Calculated properties

r2SCAN predicts that intact Zn–O bond near the amorphous Al$_{2}$O$_{3}$/amorphous In$_{3}$GaZn$_{2}$O$_{8}$ interface (0.6 Å into the amorphous In3GaZn2O8 from interface 2, total charge 0, reaction: Zn-O + H2 → Zn-H + H-O) (remark: one path at one site in one model; may include a change elsewhere in the stack; the reactants have a lower arrangement; not checked against measurements) has an initial-state energy on the reaction path, measured from the bare neutral site and isolated H$_{2}$ of 1.65 eV.
transition-state theory on r2SCAN+rVV10 gives the reaction ZrCl4 → ZrCl3* + Cl* on NH$_{2}$/NH-terminated amorphous Si$_{3}$N$_{4}$ (4.3 NH$_{2}$/nm², 4.3 NH/nm²) (1.16 nm² cell, gas at 10 Pa) (remark: this method missed its lab check on sticking probabilities; its edge-sharing tetrahedra may be unusually reactive; one patch of a glass that a learned potential made; the slab has a lower form; with estimated vibrations) a log10 A (s⁻¹), reaction from the adsorbed state, 250 °C of 12.6 and a log10 of the forward rate constant from the adsorbed state (s⁻¹) at 250 °C of -0.1.
r2SCAN + Boltzmann transport with a constant relaxation time gives C54 TiSi$_{2}$ (r2SCAN structure, axes a < b < c) (remark: this method missed its lab check on Hall coefficients for a constant mean free path; the mean Hall coefficient's sign depends on the scattering that is assumed) a weak-field ordinary Hall coefficient at 295 K with the magnetic field along the a axis of -0.031 ×10⁻¹⁰ m³/C, an ordinary low-field Hall coefficient R$_{H}$ for B ∥ b at 295 K (negative for electrons) of -1.29 ×10⁻¹⁰ m³/C, an ordinary Hall coefficient R$_{0}$ in the low-field limit (T = 295 K, H ∥ c, negative for electrons) of -0.672 ×10⁻¹⁰ m³/C and an ordinary Hall effect (OHE) coefficient averaged over orientations at 295 K (weak field, negative for electrons) of -0.666 ×10⁻¹⁰ m³/C.
DD-r2SCAN predicts that molybdenum at a substitutional site in diamond cubic Si (#227) (net spin 2 μB at charge 0 and 1 μB at charge -1) (remark: such values missed their lab check) has an emission FWHM at 0 K for hole capture in charge state -1 of 0.11 eV.
RPBE//rev-vdW-DF2 gives Ni(tmeda) adsorbed on Si-terminated NiSi2(111) (tmeda: tetramethylethylenediamine) (remark: the same calculation in rev-vdW-DF2 missed its lab check) a formation energy ΔE$_{f}$ with respect to solid nickel and gaseous CH$_{4}$, NH$_{3}$ and H$_{2}$ of 6.70 eV.
HSE06 on r2SCAN geometries predicts that an O atom (bonded to 2 Ga and 1 Zn; 2.78 Å from the defect) at interstitial H (charge +1; as a hydroxyl; nearest metals Zn at 2.3 Å, Ga at 2.4 Å, Zn at 2.6 Å, Zn at 2.8 Å and Ga at 3.1 Å) in amorphous Ga-Zn oxide (Ga:Zn = 2:1) (remark: such values missed their lab check; a learned potential made the glass) has a ¹⁷O C_Q of 5.35 MHz.
a mean-field microkinetic model on rev-vdW-DF2 (worse than guessing on published processes) gives two-step thermal ALD of PtSi on the Si termination of PtSi(011) (axis convention b < a < c) with the PtCl2(CO)2 half-cycle followed by the SiH3CH3 half-cycle (doses: 10 Pa for 2 s then 100 Pa for 10 s, with 5 s purges) (remark: this model missed its lab check; growth from the precursor alone may be false; the model has no sink for the precursor's carbon, so any that stays limits growth; some by-products' volatility is assumed; saturation is unsure, as dense layers rebuild the surface; no growth of PtSi, with solid C favoured; that may be false, as this functional puts deposition too far uphill) a net Pt growth per cycle at 100 °C of 0.00 atoms/nm² and a net Si growth per cycle at 100 °C of 0.00 atoms/nm².
RPBE gives F diffusion along the symmetrical [1$\bar{1}$0] tilt boundary (Σ = 3, (111) boundary plane) in body-centred cubic Mo (remark: the same calculation in r2SCAN missed its lab check) an energy barrier for interstitial fluorine migration parallel to [1$\bar{1}$0] of 0.67 eV and an energy barrier for interstitial fluorine migration parallel to [11$\bar{2}$] of 0.68 eV.
rev-vdW-DF2//r2SCAN+rVV10 predicts that TiO$_{2}$(110) (rutile, initially clean) + 3.5 HF(ads) per nm² (1.15 nm² cell) (remark: a rebuilt layer, which a real surface needn't reach; sensitive to the slab's thickness) has a change in the vacuum level from the unmodified surface, with potentials aligned deep in the slab of 0.03 eV.
rev-vdW-DF2//r2SCAN+rVV10 gives the reaction GaCl(g) → GaCl* (adsorption of a growth species) on clean AlN(000$\bar{1}$) surface with aluminum adatoms in a (2×2) arrangement (1.00 nm² cell) (remark: not checked against measurements; a bond of the slab itself opens) an adsorption energy E$_{ad}$ (more negative means stronger binding) of -1.17 eV.
PBEsol + dilute-defect thermodynamics predicts that CuAl$_{2}$ (#140) (0.2 at.% excess Cu) (remark: the same calculation in r2SCAN missed its lab check on diffusion in compounds; a lower path may exist) has an Arrhenius activation energy of D$_{⊥c}$ for the Cu antisite-vacancy pair at 300 °C, including defect formation and migration of 1.73 eV and an effective activation energy for divacancy-mediated diffusion in the basal plane at 300 °C (formation + migration) of 3.11 eV.
optB88-vdW//rev-vdW-DF2 predicts that RhSi(110) (#62) (outer planes as cut: Si/Si/Rh/Rh at depths of 0.0/0.4/0.8/0.9 Å, axes: 5.6 × 3.1 × 6.4 Å) (remark: not checked against measurements) has a work function φ of 4.80 eV.
ωB97M-V//ωB97X-D3(BJ) predicts that the dissociative (e,2e) ionization of gas-phase C$_{5}$F$_{10}$O to CF$_{3}$⁺ and neutral (CF$_{3}$)$_{2}$CFCO (parent molecule: perfluoro(3-methyl-2-butanone)) has a 0 K thermochemical threshold energy of 12.42 eV.
RPBE//rev-vdW-DF2 gives HI adsorbed on Al/Ni-terminated NiAl(110) precovered with 10.7 O per nm² (0.94 nm² cell) (remark: the same calculation in rev-vdW-DF2 missed its lab check on clean surfaces; the surface itself rearranges; an adsorbed state may be short-lived) an adsorption energy E$_{ads}$ (negative = bound) of 0.25 eV.
transition-state theory on rev-vdW-DF2//r2SCAN+rVV10 gives the reaction HfCpCl3 → HfCl3* + C5H5* (HfCpCl3 = trichloro(cyclopentadienyl)hafnium) at a full inhibitor layer of aniline (bound by aniline → C6H6N* + ½ H2; 5.4 per nm²), less one molecule per cell, on Cu(111) (clean surface) (1.48 nm² cell, gas at 10 Pa) (remark: not checked against measurements; the top may be a constrained point on the way into the layer; with estimated vibrations) a log10 of the forward rate constant from the adsorbed state (s⁻¹) at 250 °C of -12.7.
PBEsol (partly with r2SCAN force constants) + T-matrix and Boltzmann transport predicts that an aluminum interstitial defect in cubic GaAs (charge +1, no free-carrier scattering, 1e20 defects/cm³) (remark: the same calculation in r2SCAN missed its lab check on dopants that give free carriers; the defect's scattering is probably a little low) has a lattice contribution to thermal conductivity at room temperature including boundary scattering with L$_{b}$ = 20 nm of 4.59 W/(m K), a lattice contribution to thermal conductivity at room temperature including boundary scattering with L$_{b}$ = 100 nm of 8.28 W/(m K) and a lattice contribution to thermal conductivity at room temperature including boundary scattering with L$_{b}$ = 1000 nm of 14.1 W/(m K).
r2SCAN-D4//ωB97X-D3(BJ) gives the gas-phase dissociation MoCl4(OtBu) → MoCl3(OtBu) + Cl (remark: not checked against measurements) a BDE at 0 K of 2.60 eV.
HISS gives oxygen vacancy (V_O) close to the interface between amorphous HfO$_{2}$ and amorphous In$_{3}$GaZn$_{2}$O$_{8}$ (4.3 Å into the amorphous HfO2 from interface 2, at a site bonded to 3 Hf) (remark: one site in one model; shallow levels aren't counted; a lower structure may be missing) a q for E$_{VBM}$ ≤ E$_{F}$ ≤ E$_{CBM}$ in a-In$_{3}$GaZn$_{2}$O$_{8}$ of 2 e.
ωB97M-V//ωB97X-D3(BJ) gives the gas-phase dissociative ionization e⁻ + ZrMeCl2 → ZrCl2⁺ + CH3 + 2 e⁻ (remark: not checked against measurements) a 0 K thermochemical threshold energy of 10.37 eV.
r2SCAN gives the 13 O atoms (those within 4 Å of the defect) at an O vacancy (charge 0; the missing O was bonded to 3 In and 1 Ga; nearest metals In at 1.9 Å, In at 2.2 Å, In at 2.5 Å, Ga at 3.1 Å and Ga at 3.5 Å) in amorphous In-Ga-O with In:Ga = 3:1 (remark: not checked against measurements; a learned potential made the glass; it may ionize in a larger cell; includes a lasting rearrangement of the glass) a mean initial-state chemical shift in O 1s binding energy with respect to the same sites in the defect-free host of -0.21 eV.
CCSD(T)//ωB97X-D3(BJ) predicts that the gas-phase dissociative ionization e⁻ + AlMePh → AlMe⁺ + Ph + 2 e⁻ (remark: not checked against measurements) has a 0 K thermochemical threshold energy of 10.17 eV.
LAK on r2SCAN geometries gives an O atom (bonded to 3 In and 1 Zn; 3.51 Å from the defect) at an O vacancy (charge 0; the missing O was bonded to 2 In and 1 Zn; nearest metals In at 1.8 Å, In at 1.8 Å, Zn at 2.9 Å, Zn at 3.4 Å and Ga at 3.6 Å) in InGaZnO$_{4}$ in the amorphous phase (remark: such values missed their lab check; a learned potential made the glass) a ¹⁷O C_Q of 0.95 MHz.
rev-vdW-DF2 predicts that an ordered monolayer of the silanetriol C12H25F3O3Si (O-H* + R-Si(OH)3 → O-Si(OH)2R* + H2O, R = 12,12,12-trifluorododecyl) on α-quartz SiO$_{2}$(0001) slab with a geminal hydroxyl coverage of 9.7 OH/nm² (4.87 molecules per nm², 1 per cell) (remark: this kind of calculation missed its lab check; such tilts were far too large; the silanes aren't cross-linked; includes a rearrangement of the surface) has a chain tilt with respect to the substrate normal of 33 deg.
r2SCAN+rVV10 gives an unsupported 4-cation-layer (001) slab cleaved from ferroelectric o-ZrO$_{2}$ (Pca21) (polar axis c, with 2 × (O replaced by 2 F) on each face per 27 Å² cell, faces named by its polarization as cut) (remark: not checked against measurements; the film left that phase as it relaxed, and what it became depends on the search) an excess normal force per unit width per face along the 5.06 Å cell edge (positive in tension) of -2.58 N/m, an excess in-plane normal force per unit width per face perpendicular to the 5.06 Å cell edge (positive in tension) of -3.52 N/m and an absolute off-diagonal in-plane component of the excess stress tensor per face, with one axis along the 5.06 Å cell edge of 0.01 N/m.